crystal, system, functional, remark, overall reaction energy per removed atom [eV]
"fluorinated rutile SnO2(110), with 9.3 F per nm²", "reaction Sn* + 4 F* + 2 CO(g) → Sn vacancy + SnF4(CO)2(g) at a top Sn atom (originally bonded to 5 O and 1 F), 1.29 nm² cell", HSE06-D3(BJ)//r2SCAN+rVV10, not checked against measurements; sensitive to the slab's thickness, 5.25